## low-density amorphous InGaZnO₄ (5.24 g/cm³), O atom (neighbours Ga at 1.87 Å (which has 4 O), Zn at 1.97 Å (3 O), In at 2.17 Å (5 O), Zn at 2.34 Å (3 O); 2.69 Å from the defect) at interstitial H (charge -1; as H on metal; nearest metals Zn at 1.6 Å, Zn at 1.8 Å, Zn at 3.3 Å, Ga at 3.4 Å and Ga at 3.7 Å)
HSE06 ΔSCF on r²SCAN geometries results
remark: not checked against measurements; a learned potential made the glass; usually not the lowest form at this charge; without the cell's charged background, about 0.2 eV higher per unit of positive charge
core-level O 1s binding-energy shift (relative to its element's mean in the defect-free film): -0.44 eV